Calculated properties

[DFT (r2SCAN)] Sr2SnO4 (P4_2/ncm, tetragonal): rigidity modulus = 57 GPa, Young's modulus of elasticity = 148 GPa
[r2SCAN+U] IrMoO4 (Cmmm): rigidity modulus = 100 GPa, Young's modulus of elasticity = 266 GPa
[Boltzmann equation in PET-OMat, on a structure that the potential relaxed and DFT didn't, with Sr's mass set to 226] ordered Ba0.5Sr0.5CeAs2 (Imma, orthorhombic), temperature: 300, mass of: Sr, mass: 226.0: average κL at room temperature (MLIP, BTE, one element's mass modified) = 3.57 W m⁻¹ K⁻¹, maximum directional κ_lat at room temperature from the phonon BTE with an ML potential and an artificial mass for one element = 3.66 W m⁻¹ K⁻¹, lattice thermal conductivity along the least conductive direction at room temperature (BTE, machine-learned potential, atomic mass of one element changed) = 3.47 W m⁻¹ K⁻¹, κL,max/κL,min at room temperature with the mass of one element altered (MLIP, BTE) = 1.06, average κL at room temperature without isotope scattering (MLIP, BTE, one element's mass altered) = 3.59 W m⁻¹ K⁻¹, phonon ⟨Γ/ω⟩ at room temperature (MLIP, BTE, modified mass for one element) = 1.03 %
[r2SCAN for the defects, against the other code's G0W0 band edges] AlSbO4 (P-421m): n-type doping limit below the G0W0 CBM = 1.09 eV
[r2SCAN+U] Co4Mn5O10 (Cc, monoclinic): rigidity modulus = 39 GPa, Young's modulus of elasticity = 107 GPa
[r2SCAN+rVV10] BiCdTeI3 (P3m1), temperature: 300: largest principal value of the r2SCAN BTE lattice thermal conductivity tensor at room temperature = 1.54 W m⁻¹ K⁻¹, isotropic average of the lattice thermal conductivity tensor at room temperature without isotopic disorder (phonon Boltzmann equation, r2SCAN meta-GGA) = 1.15 W m⁻¹ K⁻¹, r2SCAN BTE 4ph share of heat-carrying phonon scattering at room temperature = 9.9 %, phonon mean free path at 50% cumulative lattice thermal conductivity at room temperature (BTE, r2SCAN) = 14.2 nm, κL along a at room temperature (BTE, r2SCAN) = 1.54 W m⁻¹ K⁻¹, lattice thermal cond. κ_latt ∥ b (T = 300 K, r2SCAN, Boltzmann eq.) = 1.54 W m⁻¹ K⁻¹
[Boltzmann equation in r2SCAN] GdMgRuB6 (P2/m, monoclinic) (remark: without scattering by electrons or spins; metallic, and in good metals electrons carry most of the heat; the lattice part leaves out scattering by electrons, so may be too high): max/min LTC anisotropy at room temperature (DFT-r2SCAN + BTE) = 1.72, worst-direction phonon thermal conductivity kph at room temperature (Boltzmann transport, r2SCAN) = 14.68 W m⁻¹ K⁻¹, κl,avg at room temperature (r²SCAN) = 19.0 W m⁻¹ K⁻¹
[r2SCAN+rVV10] YWB4 (Pbam): rigidity modulus = 209 GPa, Young's modulus of elasticity = 482 GPa
[DFT (r2SCAN)] MAX-phase Nb2GaC, spin-orbit: if heavy: r2SCAN square-wire resistivity ρ (w = 8 nm, T = 300 K, any SOC correction included) = 29.2 μΩ-cm
[hybrid DFT (HSE06)] Mg3BN3 (P6_3/mmc, hexagonal): net magnetization = 0.00 Bohr magnetons per atom
[DFT (r2SCAN)] Mg2B (P-3m1, trigonal): volumetric mass density = 2.08 g/cm3, decomposition energy ΔEd (compound minus competing phases) = 22 meV/atom, cohesive energy per atom = 3.27 eV/atom, D(EF) = 0.26 per eV per atom
[DFT (r2SCAN)] LiSrAlSb2 (P3m1): formation enthalpy = -0.77 eV/atom
[phonons alone in r2SCAN, at 300 K] Sc3CuAl7Ge (Pmmm, orthorhombic): electron MFP at room temperature from r²SCAN = 13.0 nm
[DFT (r2SCAN)] PdSe (P4_2/m, tetragonal): formation enthalpy = -0.39 eV/atom
[an independent-particle absorption spectrum (r2SCAN, shifted to HSE06's gap)] Cs8KYZr3Sb4As4 (C2): optical absorption edge taken at α = 1 μm⁻¹ = 1.33 eV, long-wavelength birefringence in the independent-particle approximation = 0.533, difference in optical absorption threshold between polarizations = 0.50 eV, n(0) (IPA) = 2.55, ion-clamped dielectric constant within the independent-particle approximation (IPA) = 6.52, theoretical maximum solar cell efficiency for a film 100 nm thick = 22.6 %
[DFT (r2SCAN)] TiAl7 (P4/mmm): rigidity modulus = 48 GPa, Young's modulus of elasticity = 125 GPa
[r2SCAN+rVV10] (001) PbSn2Po3 surface (I4/mmm, tetragonal): IP = 4.33 eV
[DFT (r2SCAN)] Sr3GeV2O9 (P-3m1, trigonal): volume per atom = 11.2 Å^3/atom
[DFT (r2SCAN)] CaAl3C3 (P6_3/mmc, hexagonal): volume per atom = 12.6 Å^3/atom
[DFT (PBEsol)] NbAlB4 (P6/mmm, hexagonal): rigidity modulus = 180 GPa, Young's modulus of elasticity = 429 GPa
[perturbation theory (r2SCAN)] Tl2SiTe2Se (P2_1/c, monoclinic), temperature: 600, bands: hse06, carriers: electrons, doping: 19: clamped-ion permittivity ε∞ used for AMSET transport calculations = 10.6
[DFT (r2SCAN)] (110) Fe2Pd surface (Fd-3m, cubic): surface energy σ = 2.02 J/m2
[DFT (r2SCAN)] Li2InAl (F-43m): bulk elastic modulus = 45 GPa
[DFT (r2SCAN)] Ti4TaN3 (Cmcm, orthorhombic): rigidity modulus = 84 GPa, Young's modulus of elasticity = 224 GPa
[r2SCAN, from the Fermi surface] Rb2LiHgF6 (Fm-3m): average plasma frequency ωp = 1.04 eV
[hybrid DFT (HSE06)] As2O5 (Pnma, orthorhombic): formation enthalpy = -1.06 eV/atom; vs measured: As2O5 (P212121): formation enthalpy -924.9 kJ/mol
[hybrid DFT (HSE06)] SrLaNb2O3N3 (Pm, monoclinic): calculated Eg = 2.63 eV
[DFT (r2SCAN)] (010) Rb3ReO5 surface (P2_12_12_1, orthorhombic): IP = 4.30 eV
[r2SCAN+U] Na2AgCu3O6 (C2/m, monoclinic): Debye-averaged speed of sound = 2.34 km s⁻¹, longitudinal sound velocity along the fastest direction = 7.73 km s⁻¹, minimum acoustic velocity v_min over all propagation directions = 1.58 km s⁻¹, characteristic acoustic impedance of the polycrystalline material = 23.5 MRayl, minimum lattice thermal conductivity at room temperature (Cahill model) = 0.90 W m⁻¹ K⁻¹
[r2SCAN+rVV10] (110) chalcopyrite LiAlTe2 surface: IP = 5.96 eV
[DFT (r2SCAN)] (001) Ba4Pb3Ti4Nb4O24 surface (P-42m, tetragonal): surface energy σ = 0.86 J/m2
[AMSET without the carriers' screening of phonons (r2SCAN's bands fitted to HSE06's, with spin-orbit coupling)] LiYSnTe3 (Imm2, orthorhombic), temperature: 600, bands: hse06, carriers: holes, doping: 19: POP share of the total hole scattering rate at 600 K (pure crystal) = 96 %, polar optical phonon scattering rate of holes in the pure crystal at 600 K = 180.1 per ps, AMSET thermopower at 600 K for 10¹⁹ cm⁻³ hole doping = 382 μV/K